Simulation summary

Within DFT-PBEsol, Al2CuPt in P21, #4 (sheared by +1.2% between the [100] and [010] axes) is found to have a mean distance to the closest neighbouring atom of 2.527 Å, a shortest center-to-vertex distance in the Cu coordination polyhedron of 2.514 Å and a d_max from Cu to its first coordination shell of 3.053 Å.
Within DFT-r2SCAN, In3Te2S in P-3m1, #164 (biaxially strained by +1.5% in the (0001) plane, cell otherwise fixed) is found to have a mean distance to the closest neighbouring atom of 2.992 Å, a shortest center-to-vertex distance in the S coordination polyhedron of 2.916 Å and a d_max from S to its first coordination shell of 2.916 Å.
ordered In0.5Ga0.5Te0.5Se0.5 in P2/m, #10 (+1.6% axial strain along [001] at fixed cross-section) was studied in DFT-r2SCAN, where its mean distance to the closest neighbouring atom equals 2.883 Å, its shortest center-to-vertex distance in the Se coordination polyhedron equals 2.827 Å and its d_max from Se to its first coordination shell equals 3.259 Å.
MoW2HfN4 in P3m1, #156 (sheared by +3% between the [1-100] and [11-20] axes) was studied in DFT-PBE, where its mean distance to the closest neighbouring atom equals 2.193 Å, its shortest center-to-vertex distance in the Hf coordination polyhedron equals 2.258 Å and its d_max from Hf to its first coordination shell equals 2.286 Å.
WTeO6 in P4mm, #99 was studied in DFT-PBEsol (remark: doubtful), where its mean distance to the closest neighbouring atom equals 1.892 Å.
Ge3SiO8 in Cmmm (on the lattice of Sn3SiO8) was studied in DFT-PBE, where its mean distance to the closest neighbouring atom equals 1.963 Å and its average Ge-site bond length (6 nearest neighbors) equals 2.044 Å.
Within DFT-PBE, a sheet of PbZnSe2 (+3% biaxial strain in its plane) is found to have a mean distance to the closest neighbouring atom of 2.652 Å, a distance between the outermost atomic planes of 4.913 Å, a shortest center-to-vertex distance in the Se coordination polyhedron of 2.462 Å and a d_max from Se to its first coordination shell of 2.842 Å.
Within DFT-PBE, ordered Ge0.25Si0.75O2 in C2, #5 (biaxially strained by +1% in the (001) plane, cell otherwise fixed) is found to have a mean distance to the closest neighbouring atom of 1.639 Å, a shortest center-to-vertex distance in the Ge coordination polyhedron of 1.753 Å and a d_max from Ge to its first coordination shell of 1.756 Å.